{"formula": "monoclinic ordered Sn0.0625Ge0.125Si0.8125", "sg": "Cm", "case": "neutral silicon-on-germanium antisite defect (Si_Ge) (next to 1 Ge, 2 Si and 1 Sn), 32-atom supercell, elemental reference states", "xc": "HSE06", "remark": "doubtful: it includes the strain energy of another functional's geometry", "formation energy E_f [eV]": -0.01}
{"formula": "cubic intermetallic Nb6PtAl", "sg": "Pm-3", "xc": "PET-OMat-S (machine-learned potential)", "V/N [Å³ per atom]": 17.7}
{"formula": "monoclinic cobalt palladium selenide (CoPd2Se4)", "sg": "C2/m", "xc": "rev-vdW-DF2", "electronic DOS in a window of about ±0.4 eV centered on the Fermi energy [states/eV per atom]": 0.633}
{"formula": "tetragonal intermetallic ScHfAu4", "sg": "P4/mmm", "case": "(110) surface plane, 7.5 Å thin film", "xc": "r2SCAN+D3(BJ)", "surface energy [J/m^2]": 1.65}
{"formula": "monoclinic Ge10Si5C", "sg": "Pm", "case": "phosphorus-for-germanium substitution (P_Ge) (site 3 of 10), substituted fraction x = 1/20", "xc": "r2SCAN", "unit-cell parameter a [Å]": 6.622, "unit-cell parameter b [Å]": 3.908, "c-axis length [Å]": 12.64, "⟨dNN⟩ at the dopant site [Å]": 1.772, "change in cell volume per atom [%]": 0.526}
{"formula": "tetragonal intermetallic SrMgLaIn", "sg": "P4mm", "case": "(110) surface plane, 13.9 Å thin film", "xc": "rVV10", "electronic DOS in a window of about ±0.2 eV centered on the Fermi energy [states/eV per atom]": 0.988}
{"formula": "orthorhombic molybdenum platinum silicide (MoPt2Si3)", "sg": "Pmc2_1", "xc": "PBEsol+DMFT", "highest long-lived on-site d-electron moment in the paramagnetic (PM) phase [Bohr magnetons]": 0.049, "maximum instantaneous local moment of a d shell [Bohr magnetons]": 1.678}
{"formula": "trigonal intermetallic Rh7Co2", "sg": "P-31m", "xc": "PBEsol", "remark": "not the ground state", "V/N [Å³ per atom]": 12.9}
{"formula": "trigonal intermetallic TiNiAl2", "sg": "P3m1", "xc": "PET-OMat-S (machine-learned potential)", "shear modulus (VRH average) [GPa]": 50.32, "Hill Young's modulus EH [GPa]": 131.3, "c11 [GPa]": 156.6, "c12 [GPa]": 80.22, "c13 [GPa]": 76.94, "c33 [GPa]": 240.5}
{"formula": "monoclinic intermetallic V6Mo", "sg": "C2/m", "case": "(100) surface plane, 8.9 Å thin film", "xc": "r2SCAN+SOC", "WF [eV]": 3.93}
{"formula": "wurtz-stannite CdAg2SiS4", "case": "thallium-for-cadmium substitution (Tl_Cd), substituted fraction x = 1/4", "xc": "TASK", "net μ_spin per cell [Bohr magnetons]": 0.989, "maximum site-projected spin moment [Bohr magnetons]": 0.192}
{"formula": "monoclinic MnSe2O5", "sg": "C2/c", "case": "(001) surface plane, 5.1 Å thin film", "xc": "r2SCAN+rVV10", "E_vac − E_VBM [eV]": 5.26}
{"formula": "tetragonal scandium iridium oxide (Sc2IrO6)", "sg": "P4_2/mnm", "case": "(001) surface plane, 4.7 Å thin film", "xc": "r2SCAN", "⟨dNN⟩ [Å]": 1.941, "slab thickness between the outermost nuclei [Å]": 2.865, "closest atom–atom distance [Å]": 1.913}
{"formula": "Ta3Ge2", "sg": "P4/mbm", "case": "(100) surface, 6.8 Å film", "xc": "r2SCAN+SOC", "electronic DOS in a window of about ±0.2 eV centered on the Fermi energy [states/eV per atom]": 0.781}
{"formula": "tetragonal CZTS", "sg": "I-42m", "case": "arsenic-for-copper substitution (As_Cu), substituted fraction x = 1/10", "xc": "r2SCAN", "unit-cell parameter a [Å]": 5.419, "c-axis length [Å]": 11.06, "average nearest-neighbor distance at the 4-coordinate dopant site [Å]": 2.487, "change in cell volume per atom [%]": 2.387}
{"formula": "orthorhombic intermetallic LaYNiCu", "sg": "Amm2", "xc": "LDA", "remark": "doubtful: it includes the strain energy of another functional's geometry", "ΔHf [eV atom⁻¹]": -0.21}
{"formula": "CaAsSe3", "sg": "P1", "case": "Sb substituting for Se (site 4 of 6), 1 in 18", "xc": "PBEsol", "remark": "doubtful", "calculated maximum gap around the Fermi energy [eV]": 0.271}
{"formula": "tetragonal francium rubidium tantalum telluride (FrRb2TaTe4)", "sg": "I-42m", "case": "(100) surface plane, 8.7 Å thin film", "xc": "r2SCAN", "calculated VBM–CBM gap [eV]": 1.72}
{"formula": "tetragonal intermetallic Ti4Ga5Sn", "sg": "P4/m", "case": "germanium-for-gallium substitution (Ge_Ga) (next to 5 Ga, 1 Sn and 6 Ti), substituted fraction x = 1/15", "xc": "PET-OMat-S (machine-learned potential)", "substitution energy E_sub [eV]": 0.09}
{"formula": "monoclinic yttrium scandium zirconium nitride (Y2ScZr3N6)", "sg": "C2/m", "case": "neutral zirconium-on-yttrium antisite defect (Zr_Y), periodic cell with 36 atoms", "xc": "HSE06", "electronic DOS in a window of about ±0.4 eV centered on the Fermi energy [states/eV per atom]": 0.195}
{"formula": "monoclinic Zn5HgSe3Te3", "sg": "Cm", "case": "iodine-for-tellurium substitution (I_Te) (site 2 of 3), substituted fraction x = 1/9", "xc": "PBEsol", "remark": "doubtful", "substitution energy E_sub [eV]": 0.53}
{"formula": "tetragonal intermetallic YScAuAg", "sg": "P4mm", "case": "(110) surface plane, 4.9 Å thin film", "xc": "HSE06", "remark": "doubtful: it includes the strain energy of another functional's geometry", "surface energy [J/m^2]": 1.09}
{"formula": "CuNiC4N4", "case": "neutral carbon vacancy (V_C) in a sheet, periodic cell with 20 atoms", "xc": "PBEsol", "distance between the outermost atomic planes [Å]": 0.000, "average outward displacement of the defect's nearest neighbors [Å]": -0.769, "max. displacement of host atoms [Å]": 0.928}
{"formula": "cubic intermetallic TiTcCoSn", "sg": "F-43m", "xc": "MACE-MPA-0 (machine-learned potential)", "remark": "without LO-TO splitting", "highest-frequency Γ mode without LO–TO splitting [cm-1]": 233}
{"formula": "orthorhombic intermetallic Au2Cu3", "sg": "Immm", "xc": "PBEsol", "B0 [GPa]": 164}
{"formula": "PbS", "sg": "P63/mmc", "case": "Sn substituting for Pb, 1 in 18", "xc": "PBEsol", "substitution energy E_sub [eV]": 0.24}
{"formula": "tetragonal intermetallic Sc5AuAl4", "sg": "P4/mmm", "xc": "r2SCAN+SOC", "calculated VBM–CBM gap [eV]": 0.00}
{"formula": "Sc4InAlN6", "sg": "P2/m", "case": "Ga substituting for Al, 1 in 4", "xc": "PBEsol", "substitution energy E_sub [eV]": 2.02}
{"formula": "hexagonal intermetallic BaAuSn", "sg": "P6_3/mmc", "case": "bismuth-for-tin substitution (Bi_Sn), substituted fraction x = 1/8", "xc": "MACE-MPA-0 (machine-learned potential)", "substitution energy E_sub [eV]": -0.35}
{"formula": "BaFeRhAs2", "sg": "I-4m2", "xc": "r2SCAN", "electronic DOS in a window of about ±0.4 eV centered on the Fermi energy [states/eV per atom]": 0.519}
{"formula": "rhombohedral AlCdSbSe", "sg": "R3m", "case": "(11-20) surface plane, 10.8 Å thin film", "xc": "PBEsol", "calculated VBM–CBM gap [eV]": 1.16}
{"formula": "1T-titanium ditelluride", "sg": "P-3m1", "case": "tantalum-for-titanium substitution (Ta_Ti), substituted fraction x = 1/9", "xc": "HSE06+D3(BJ)", "electronic DOS in a window of about ±0.4 eV centered on the Fermi energy [states/eV per atom]": 0.338}